First-principles data

1. an isolated pair of neutral Y atoms, lowest electronic state found, classical scattering by the repulsive part of the potential, by centre-of-mass energy: scalar-relativistic Hartree-Fock (remark: not checked against measurements) elastic momentum-transfer cross section Qm at 100 eV 5.16 Å², elastic momentum-transfer cross section Qm at 300 eV 3.17 Å², elastic momentum-transfer cross section Qm at 1000 eV 1.65 Å², elastic momentum-transfer cross section Qm at 3000 eV 0.851 Å²
2. bare Ru(0001) surface relative to amorphous Al2O3 with 7.2 OH nm⁻², initial uptake of (1,3-cyclohexadiene)(p-cymene)ruthenium with no inhibitor, 10 Pa precursor partial pressure: transition-state theory on rev-vdW-DF2//r2SCAN+rVV10 (no better than guessing on published processes) (remark: this method missed its lab check on sticking probabilities; first steps on ideal surfaces, not a film's selectivity; one patch of a glass that a learned potential made; the limits are for a further step that takes 1 s or no time; the slab has a lower form; this approach missed its lab check on selectivity; uptake on Al2O3 may be too low; uptake on Ru(0001) may be too high) lower bound on log10 of the ratio of uptake rates, Ru(0001) to Al2O3, at 150 °C 7.5, lower bound on log10 of the ratio of uptake rates, Ru(0001) to Al2O3, at 250 °C 7.4, lower bound on log10 of the ratio of uptake rates, Ru(0001) to Al2O3, at 350 °C 7.3, upper limit of the log10 uptake-rate ratio Ru(0001)/Al2O3 at 150 °C 17.2, upper limit of the log10 uptake-rate ratio Ru(0001)/Al2O3 at 250 °C 17.7, upper limit of the log10 uptake-rate ratio Ru(0001)/Al2O3 at 350 °C 18.1
3. 2-atom Bi cluster on the Mo(110) surface, most stable cluster geometry obtained, surface reaction not included: DFT-PBEsol (remark: the same calculation in r2SCAN+rVV10 missed its lab check) per-atom dissociation energy of the supported cluster into isolated adatoms -0.04 eV, E_(N−1) + E1 − EN (adsorbed clusters and isolated adatom) -0.08 eV, cohesive energy per atom of the adsorbed cluster, including its bonding to the surface, vs. free atoms (positive = bound) 4.60 eV
4. 4H-SiC:As (P63mc, 0.781% of C sites, [As] = 3.8×10²⁰ cm⁻³), periodic array of neutral dopants, site beside 4 Si (hexagonal), at the undoped r2SCAN lattice, site symmetry 3m: DFT-r2SCAN (remark: not checked against measurements; another form is close in energy, and other methods may prefer it) average distance from As to its nearest neighbors 2.197 angstrom, smallest first-neighbour distance around arsenic 2.193 angstrom, longest bond length around As 2.208 angstrom, off-centre displacement of arsenic 0.00 angstrom, average bond length of the replaced host atom before doping 1.886 angstrom, average linear lattice strain if the cell were allowed to relax 0.195 %
5. pristine Ru(0001), surface Ru atom (bonded to 9 Ru, and to C and Ru of the adsorbate; 0.1 Å above the adsorbate-free surface's top heavy atom; one of 2 alike) beside intact adsorbed (2,4-dimethylpentadienyl)(ethylcyclopentadienyl)ruthenium, adsorbate coverage of 0.99 per nm²: r2SCAN+rVV10 (remark: partly dissociated, with a bond stretched by over 18%) shortest Ru–Ru bond 2.61 angstrom, longest Ru–Ru bond length 2.85 angstrom, distance from surface Ru to the bonded C atom of the adsorbate 2.14 angstrom, ruthenium–ruthenium bond length to the adsorbed species 2.67 angstrom
6. dimerized Si(100) (2×1) with a monolayer of H, one on each dimer atom, Ta atom (bonded to 5 F and H) of intact adsorbed TaF5, adsorbate coverage of 0.85 per nm²: r2SCAN on r2SCAN+rVV10 geometries (remark: less sure, as electrons probably drifted into a level that the hole pulls down) Bader charge of Ta with the core hole (hole charge included) 2.98 e, adsorbate's uptake of Bader electrons in response to core ionisation (overstates the charge transfer) 0.30
7. one N atom replacing one O atom in amorphous In-Ga-Zn oxide (In:Ga:Zn atomic ratio 2:1:1), site: O, original coordination: 2 Zn (1.91, 1.95 Å) + 2 In (2.18, 2.28 Å), Fermi level: CBM, reference states: ½N2 and ½O2: DFT-HSE06 (remark: a learned potential made the glass; not checked against measurements, and a related check on crystals missed; one site in one model) E_f (q = +1) 5.72 eV, E_f (q = -1) 4.05 eV
8. gaseous FeCl3⁺, quintet, cation of: iron trichloride: ωB97X-D3(BJ) (remark: a ground state's spin is unsure) Fe Hirshfeld charge 0.68 e, lowest Cl Hirshfeld atomic charge 0.05 e, most positive stockholder (Hirshfeld) charge of any Cl atom 0.13 e, Hirshfeld spin density on Fe 4.02, lowest spin population on an individual chlorine atom from Hirshfeld analysis -0.24, highest Cl Hirshfeld spin population 0.46
9. low-density amorphous InGaZnO4 (5.24 g/cm³), O atom (bonded to 1 In and 2 Ga; 1.81 Å from the defect) at interstitial H (charge -1; as a hydroxyl; nearest metals Ga at 2.3 Å, Zn at 2.6 Å, Ga at 2.7 Å, Ga at 3.0 Å and In at 3.6 Å): LAK on r2SCAN geometries (remark: such values missed their lab check; a learned potential made the glass; metals trap two of the electrons, and in HSE06 such forms are almost never as stable as charge +1; the sign means little, as η is near 1) ¹⁷O quadrupolar coupling constant C_Q 3.95 MHz
10. Ge (Fd-3m, No. 227), vacancy-type Frank partial dislocation, partial with b = 1/3⟨111⟩ bounding a (111) stacking fault, ξ ∥ ⟨110⟩, lowest-energy core of those found, dipole supercell with cores 16 Å apart: DFT-r2SCAN (remark: not checked against measurements; the cell has little or no gap, so it may not be converged) d_min(Ge-Ge) at the core 2.38 angstrom, d_max(Ge–Ge) at the core 2.67 angstrom
11. a free-standing (10-10) film of 8 cation layers cut from α (corundum, R-3c) Al2O3, indexed on a 4.8 × 4.8 × 13.0 Å cell, bare: r2SCAN+rVV10 (remark: not checked against measurements) d_1,2 (cation layers numbered from the surface, mean of both surfaces) 1.370 angstrom, d_2,3 (cation layers numbered from the surface, mean of both surfaces) 1.477 angstrom, d_3,4 (cation layers numbered from the surface, mean of both surfaces) 1.309 angstrom, d_4,5 (cation layers numbered from the surface, mean of both surfaces) 1.440 angstrom
12. pristine Cu(111), Cl atom (in Cl4Mo; bonded to Mo, and to Cu of the surface; one of 2 alike) of the adsorbed product of the step MoCl5 → MoCl4* + Cl*, adsorbate coverage of 1.14 per nm²: r2SCAN ΔSCF on r2SCAN+rVV10 geometries (remark: its lab check passed, but had no case like this; the product may have lower forms) Fermi-referenced Cl 2p3/2 XPS binding energy calibrated to a single measured peak 198.31 eV
13. TiSi2 (Fddd, No. 70), rhodium incorporated on the silicon sublattice (RhSi), element-rich limits at μi = μi(pure element) or where a vacancy formation energy reaches zero, other compounds neglected: DFT-r2SCAN (remark: not checked against measurements) heat of solution of bulk rhodium at the Ti-rich limit 0.10 eV, heat of solution of bulk rhodium at the Si-rich limit 0.89 eV
14. a-SiO2 (4.1 OH/nm²), bis(cyclopentadienyl)dimethylhafnium adsorbed on a full inhibitor layer of bis(dimethylamino)dimethylsilane (bound by SiMe2(NMe2)2 + H* → SiC4H12N* + C2H7N; 2.1 per nm²), less one molecule per cell,, at a gas pressure of 10 Pa, in a 1.45 nm² simulation cell: transition-state theory on rev-vdW-DF2//r2SCAN+rVV10 (remark: not checked against measurements; one patch of a glass that a learned potential made; the reference layer relaxed to a lower form; the slab has a lower form; with estimated vibrations) base-10 logarithm of the equilibrium fractional coverage of the intact adsorbate at 250 °C, without reactions -7.8
15. a-Ta2O5 (4.7 OH/nm²), reaction Ru(EtCp)2 → Ru(EtCp)* + EtCp* (Ru(EtCp)2 = bis(ethylcyclopentadienyl)ruthenium), at a gas pressure of 10 Pa, in a 1.27 nm² simulation cell: transition-state theory on r2SCAN+rVV10 (remark: this method missed its lab check on sticking probabilities; a lower path may exist; one patch of a glass that a learned potential made; the slab has a lower form; with estimated vibrations) log10(ν / s⁻¹) of the reaction out of the adsorbed state at 250 °C 11.5, log k (base 10, k in s⁻¹) for the surface reaction from the adsorbed state at 250 °C -17.1
16. oxygen vacancy in 3:1:1 amorphous In-Ga-Zn oxide (In:Ga:Zn cation ratio), site-averaged value: HISS + transition-state theory with r2SCAN prefactors (remark: a learned potential made the glass; not checked against measurements) common logarithm of the vacancy jump frequency in s⁻¹ over the lowest barrier, charge state +2, at 100 °C 4.5, common logarithm of the vacancy jump frequency in s⁻¹ over the lowest barrier, charge state +2, at 250 °C 6.8, common logarithm of the vacancy jump frequency in s⁻¹ over the lowest barrier, charge state +2, at 400 °C 8.2